First-principles data

Q: What does OFR2 give for wolframite-type GaTaO4 [P2/c]?
A: The electron band mass is 0.93 m_e.

Task: estimate the DFT (r2SCAN) result for KTlPb2Cl6 [R3, No. 146].
Answer: lowest optical-branch frequency at the BZ center (negative for an imaginary mode) 38.80 cm^-1, one-third of the trace of the high-frequency dielectric tensor 3.514, n_avg (long-wavelength limit, mean over directions) 1.875 and optical anisotropy Δn (n_e − n_o) -0.029

Task: estimate the BEEF-vdW result for In4NP3 [R3m] (remark: doubtful: the average over energy may be far from the value at the Fermi level itself, and can even change the other way).
Answer: electronic density of states near the Fermi level (within about 0.2 eV) 0.059 states/eV per atom

Q: What does rMGGAC give for Ca2CdZnSe4 [Amm2, No. 38]?
A: The hole effective mass (harmonic mean over directions) is 1.617 m_e.